DFT results

silicon nitride Si-N scission by OH⁻ with N(CH3)4⁺ (aqueous, cluster model Si(OH)3-NHSiH3) (3 further explicit waters, etchant at 1 mol/L, its parts already together, associative path) was studied in ωB97M-V/SMD//B3LYP-D4 (remark: this method missed its lab check; in ωB97M-V/SMD it lies below a neighboring minimum, so is no barrier from that side), where its G(TS3, Si-N breaking + H transfer) − G(separated reactants) at 25 °C equals 24.4 kJ/mol.

Within r2SCAN-D4/SMD//B3LYP-D4, aqueous Ga-As scission with HBr as the etching species (Ga(OH)2(H2O)-AsH2 cluster for GaAs) (3 further explicit waters, etchant at 1 mol/L, its parts already together, a path on which the metal first binds the new group) (remark: this method missed its lab check; in ωB97M-V/SMD it lies below a neighboring minimum, so is no barrier from that side; includes the metal's uptake of water; the metal may hold too few waters) is found to have a relative Gibbs energy of TS3 (Ga-As scission, 25 °C, separated reactants = 0) of -10.8 kJ/mol.